Computed values

bond cleavage in BH3* to yield BH2* and H* on Ir(111) with an acetylacetonate adlayer of 3.1 ligands nm⁻², 1.61 nm² cell, acac: acetylacetonate; optB88-vdW//rev-vdW-DF2 (remark: the same calculation in rev-vdW-DF2 missed its lab check on clean surfaces' barriers; the layer rearranges into a lower form than its reference; an adsorbed state may be short-lived; the layer has a lower arrangement that the search missed; the search may have missed a lower arrangement of the layer; no saddle was found on the path; further bonds break past the saddle; the top lies below the separated reactants or products); energy of the highest point on the proposed reaction path with respect to the isolated adsorbed products: -0.08 eV